Computed values

Compound	Theory	Result
monoclinic Al$_2$O$_3$(100)/cubic C(100) interface	r2SCAN+rVV10	shortest interatomic distance across the interface 1.48 Å
tetragonal La$_2$BiO$_2$(101)/hexagonal BaAgSb(10-12) interface	r2SCAN+rVV10	shortest interatomic distance across the interface 2.80 Å; interfacial dipole energy -0.25 eV
tetragonal RuO$_2$(100)/tetragonal Ba$_2$ZnN$_2$(001) interface	r2SCAN+rVV10	shortest interatomic distance across the interface 2.54 Å; interfacial dipole energy 4.07 eV
trigonal TiSe$_2$(0001)/rhombohedral NdAlO$_3$(0001) interface	r2SCAN+rVV10	shortest interatomic distance across the interface 2.89 Å; interfacial dipole energy 0.01 eV
hexagonal InN(11-20)/cubic ZnGa$_2$O$_4$(100) interface	r2SCAN+rVV10	shortest interatomic distance across the interface 1.90 Å; interfacial dipole energy -1.54 eV
cubic HoRh(110)/orthorhombic YCuS$_2$(100) interface	r2SCAN+rVV10	shortest interatomic distance across the interface 2.42 Å; interfacial dipole energy -0.40 eV
Fm-3m Pb(110) on Cc Cu2SiS3(010)	r2SCAN+rVV10	shortest interatomic distance across the interface 2.73 Å; interfacial dipole energy -1.27 eV
hexagonal Pr(0001)/cubic CeO$_2$(111) interface	r2SCAN+rVV10	shortest interatomic distance across the interface 2.64 Å; interfacial dipole energy -1.11 eV
cubic Au(110)/orthorhombic Ba$_2$In$_2$O$_5$(100) interface	r2SCAN+rVV10	shortest interatomic distance across the interface 2.08 Å; interfacial dipole energy -0.05 eV
cubic LaMg$_3$(100)/tetragonal AlInP$_2$(100) [zincblende (110)] interface	r2SCAN+rVV10	shortest interatomic distance across the interface 2.68 Å; interfacial dipole energy -1.40 eV
tetragonal MoSi$_2$(110)/trigonal Mg$_3$Sb$_2$(0001) interface	r2SCAN+rVV10	shortest interatomic distance across the interface 2.56 Å; interfacial dipole energy 0.95 eV
orthorhombic VB(010)/tetragonal SnO(001) interface	r2SCAN+rVV10	shortest interatomic distance across the interface 2.53 Å; interfacial dipole energy -0.34 eV
orthorhombic ZrSi$_2$(021)/orthorhombic InVO$_4$(001) interface	r2SCAN+rVV10	shortest interatomic distance across the interface 1.68 Å; interfacial dipole energy 0.80 eV
tetragonal NbAs(101)/orthorhombic Zn$_2$SnO$_4$(010) [spinel (110)] interface	r2SCAN+rVV10	shortest interatomic distance across the interface 1.81 Å; interfacial dipole energy 0.06 eV
hexagonal Be(0001)/cubic MgO(100) interface	r2SCAN+rVV10	shortest interatomic distance across the interface 1.57 Å; interfacial dipole energy 1.48 eV
cubic MnSe(100)/cubic Ge(100) interface	r2SCAN+rVV10	shortest interatomic distance across the interface 2.63 Å; interfacial dipole energy -0.68 eV